DFT results

Formula & Symmetry & Theory & Result \\
\hline
K2LaPmTe4 & P2/m & r2SCAN+rVV10 & hole mass along the a-axis 0.49 m_0; hole mass along the b-axis 0.49 m_0; out-of-plane hole effective mass (⊥ ab) 2.2 m_0 \\
Sc3PdAg2 & P4/mmm & DFT-r2SCAN & electric field gradient Vzz at Pd -1.03 ×10²¹ V/m²; quadrupole asymmetry parameter for palladium 0.00; absolute value of the nuclear quadrupole coupling constant of palladium 16.5 MHz; highest Pd NQR frequency 4.95 MHz; electric field gradient Vzz at Ag 0.38 ×10²¹ V/m²; quadrupole asymmetry parameter for silver 0.00 \\
NaLiMn2F6 & R3 & DFT-HSE06 & computed VBM–CBM gap 5.3 eV \\
La6Mg23Se & Fm-3m & DFT-r2SCAN & small-sphere absorption in water over the 400–700 nm range 19 μm²/μm³; small-sphere absorption in water over the 700–1350 nm range 3.7 μm²/μm³ \\
BaMgZn & P-62m & DFT-r2SCAN & relative change in magnetic moment per unit volumetric strain, (dM/M)/(dV/V) 0.58; hydrostatic bulk modulus 24.2 GPa \\
AuRuTe4 & P2/m & r2SCAN+rVV10 & Au 5d orbital occupancy per atom 9.5; EF-referenced center of mass of the occupied Au 5d partial DOS -4.82 eV; Ru 4d orbital occupancy per atom 7.5; EF-referenced center of mass of the occupied Ru 4d partial DOS -2.00 eV; Te 5s orbital occupancy per atom 1.9; EF-referenced center of mass of the occupied Te 5s partial DOS -11.48 eV \\
Ta3Nb2W & Imma & DFT-r2SCAN & density of states at the Fermi level 1.10 per eV per atom \\
Na2HfGe2O7 & P-1 & DFT-r2SCAN & Hf 5d orbital occupancy per atom 1.7; occupied Hf 5d band center relative to the valence band maximum -2.88 eV; Ge 4s orbital occupancy per atom 0.5; occupied Ge 4s band center relative to the valence band maximum -6.75 eV; Ge 4p orbital occupancy per atom 1.0; occupied Ge 4p band center relative to the valence band maximum -3.72 eV \\